Calculated properties

The reaction HF(g) → F(surface) + 1/2 H2(g) on initially bare diamond(100), with symmetric dimers (2×1), after adsorbing 11.9 F per nm² (1.01 nm² cell) was studied in HSE06//r2SCAN+rVV10 (remark: r2SCAN+rVV10 missed its lab check on metals; r2SCAN+rVV10's magnetism here may be an artefact), where its mean reaction energy (from zero up to this coverage) equals -0.88 eV.
Within DLPNO-CCSD(T)/CBS//B3LYP-D4 plus ωB97M-V/SMD solvation with no outer waters and a literature proton hydration energy, [SnCl3(OH)3]²⁻(aq) + Cl⁻(aq) + H⁺(aq) ⇌ [SnCl4(OH)2]²⁻(aq) + H2O (remark: not checked against measurements, and ωB97M-V/SMD's mean absolute error on binding constants is 8.1 log units) is found to have a log10 of the equilibrium constant at 25 °C of 12.1.
monoclinic HfO2, space group P21/c, doped with lanthanum (12.5% of cation sites) and containing 3.12% compensating oxygen vacancies (no applied stress, one SQS realization with cell contents Hf28La4O62) was studied in HSE (remark: not checked against measurements), where its calculated band gap (counting any defect levels) equals 5.34 eV.
Within HSE06-D3(BJ)//r2SCAN+rVV10, the etch step (*N)3SiF + HCl(g) → (*N)2SiClF + *NH (HCl breaking the Si-N back bond) on amorphous Si3N4 surface with 4.3 F/nm² and 4.3 NH/nm² (Si site, starting coordination 1 F (1.58 Å) + 3 N (1.73, 1.77, 1.80 Å), rupture of the 1.77 Å bond, lateral cell area 1.16 nm²) (remark: not checked against measurements; its edge-sharing tetrahedra may be unusually reactive; one patch of a glass that a learned potential made; one site of one small amorphous model; the surface is metastable, as it has a lower form) is found to have a reaction energy (from the separated reactants to the product) of 0.08 eV.
Within ωB97M-V/C-PCM//B3LYP-D4, the aqueous Si(OSiH3)2(NH2)-OSiH3 + HF + H3O⁺ reaction (Si–O cleavage, silicon oxynitride cluster model) (associative mechanism, not the lowest pathway located, 3 additional explicit waters, preformed etchant complex at 1 mol/L) (remark: this method missed its lab check) is found to have a Gibbs energy barrier at 25 °C (largest rise from the reactants or any minimum reached first) of 32.2 kJ/mol.
Within rev-vdW-DF2, CH2CH adsorbed on Sc/Si-terminated ScSi(010) (axes c < a < b) is found to have a net Bader charge on the adsorbate of -0.78 e, a work function change on adsorption (one adsorbate per 1.16 nm²) of 0.20 eV and a highest harmonic wavenumber of the adsorbate of 3002 cm-1.
Within HSE06 on r2SCAN geometries, an O atom (bonded to 1 In, 1 Ga and 1 Zn; 3.24 Å from the defect) at an O vacancy holding one H (charge -1; as H on metal; the missing O was bonded to 2 In and 1 Ga; nearest metals Ga at 1.8 Å, In at 2.2 Å, Zn at 2.7 Å, Ga at 3.0 Å and In at 3.2 Å) in low-density non-crystalline InGaZnO4 (mass density 4.75 g/cm³) (remark: such values missed their lab check; a learned potential made the glass; it may ionize in a larger cell; metals trap two of the electrons, and in HSE06 such forms are almost never as stable as charge +1) is found to have a quadrupole coupling C_Q of ¹⁷O of 3.56 MHz.
the gas-phase ion-pair formation e⁻ + Hf(NEt2) → Hf⁺ + NEt2⁻ + e⁻ was studied in ωB97M-V//ωB97X-D3(BJ) (remark: not checked against measurements; spin-contaminated; an atom's spin-orbit lowering may be too small), where its thermochemical threshold energy at 0 K equals 9.62 eV.